We ran r²SCAN on Ni₂Si₄Ti₃ [C2/m] and found that its theoretical band gap Eg is 0.0 eV.
When BeSeTeZn [Pmc2₁] is calculated with DD-r2SCANH, the theoretical band gap Eg is 2.7 eV.
We ran rev-vdW-DF2 on neutral W on the Ru site (site 1 of 3) in Mo₂Ru₅W [Fmm2] (supercell of 32 atoms) and found that its electronic DOS in a window of about ±0.4 eV centered on the Fermi energy is 0.924 states/eV per atom.
We ran r²SCAN on InRh₂Sn [I4/mmm] and found that its length of lattice vector a is 4.376 Å, its lattice constant c is 6.992 Å, its density ρ is 10.90 g cm⁻³, its average distance from each atom to its closest neighbor is 2.801 Å and its minimum atomic pair distance r_min is 2.801 Å.
We ran HSE on a neutral Al vacancy (next to 4 Al, 1 Nb and 7 Ti) in Ti5NbAl6 [Immm] (36-atom cell, from the pure elements) (remark: doubtful: it includes the strain energy of another functional's geometry) and found that its E_form is 3.3 eV.
When neutral interstitial H in Mg₁₅Sc [P-6m2] (Sc-rich environment, 48 atoms per supercell) is calculated with HSE (remark: doubtful: it includes the strain energy of another functional's geometry), the E_form is -0.2 eV.
When CoNi₃Pt₃ [Imm2] is calculated with PET-OMat-S (machine-learned potential), the atomic volume is 13 Å³/atom.
When AuInSe₃Sn [Cmcm] is calculated with r2SCAN+D3(BJ)-ATM, the formation energy from the elements is -0.4 eV/atom.
When a (1 0 0)-oriented surface of GeTi₅ [Cmmm] (film 3.9 angstroms in thickness) is calculated with HSE, the work function φ is 3.7 eV.
We ran r2SCAN+SOC on a neutral Al-site vacancy in AlSb₃Zr₅ [P6₃/mcm] (supercell of 36 atoms) and found that its electronic DOS in a window of about ±0.4 eV centered on the Fermi energy is 0.514 states/eV per atom.
When a (10-10)-oriented surface of AlPdTi [P6₃/mmc] (film 11.5 angstroms in thickness) is calculated with HSE (remark: doubtful: it includes the strain energy of another functional's geometry), the γ_surf is 2.1 J/m².
When a (11-20)-oriented surface of CaI₆KSb [P312] (film 3.9 angstroms in thickness) is calculated with HSE, the average distance from each atom to its closest neighbor is 2.962 Å, the z_max − z_min of the slab's atomic positions is 3.672 Å and the minimum atomic pair distance r_min is 2.820 Å.
We ran r²SCAN on a (11-20)-oriented surface of PdScSi [P-6m2] (film 10.6 angstroms in thickness) (remark: doubtful: the cells may differ in a second way, such as a distortion that only some of them made, so their differences needn't come from the stated change) and found that its work function φ is 4.2 eV.
In experiments on bulk ClLi (NaCl structure, Fm-3m), the band gap is 9.5 eV (approximate value). We ran r²SCAN on a (11-20)-oriented surface of ClLi [P6₃/mmc] (film 10.6 angstroms in thickness) and found that its theoretical band gap Eg is 6.9 eV.
We ran GGA-PBEsol on a (1 0 1)-oriented surface of Co₅Ni₄Pt₄ [I4/m] (film 10.2 angstroms in thickness) and found that its theoretical band gap Eg is 0.0 eV.
We ran DFT-LDA on a neutral C-site vacancy (site 1 of 2) in ordered Ge₀.₅Si₅.₅C [Cm] (supercell of 28 atoms) (remark: doubtful: a label or description may not fit the structure that was computed) and found that its electronic DOS in a window of about ±0.4 eV centered on the Fermi energy is 0.149 states/eV per atom.